[HISS] CdSnO3 (space group Cmcm): conduction-band effective mass = 0.24 mₑ
[DFT (PBEsol)] TaV₂MoO₆ (space group R3) (remark: doubtful: it relaxed to a cell whose proportions differ from the given one's by over 8%): G_H = 60.73 GPa, VRH Young's modulus = 166.5 GPa, elastic modulus C11 = 235.4 GPa, elastic modulus C12 = 181.6 GPa, elastic modulus C13 = 196.1 GPa, elastic modulus C33 = 382.4 GPa